[r²SCAN] VZnO3 [Cmcm, No. 63], (010) surface plane, 20.3 Å slab: magnetic moment = 0.20 μB/atom
[r²SCAN] As8Se3 [R-3m, No. 166], S-on-Se substitution (6-fold site), 1 of 12 replaced (remark: doubtful: it includes the strain energy of another functional's geometry): substitution energy = -0.03 eV
[rev-vdW-DF2] Hf2CSe MAX phase, (11-20) surface plane, 8.5 Å slab: calculated band gap = 0.00 eV
[r2SCAN+rVV10] B20 AlPt, Ta-on-Pt substitution, 1 of 32 replaced: substitution energy = 3.48 eV
[HSEsol] InSiTe3, neutral In vacancy in a sheet, simulation box of 30 atoms (remark: doubtful: the run may have ended in a false, metastable or unconverged electronic or spin state): electron affinity = 5.59 eV
[GGA-PBEsol] In2GaP3 [P21], Cd substituting for In (site 2 of 2), 1 in 8: substitution energy = 0.91 eV
[GGA-PBEsol] ferroelectric lithium metatantalate, Ca-on-Li substitution, 1 of 8 replaced (remark: doubtful): substitution energy = -0.58 eV
[PET-MAD-S 1.6 (machine-learned potential)] In3PtY4 [P4/mmm, No. 123], Ag-on-Pt substitution, 1 of 4 replaced: substitution energy = 1.93 eV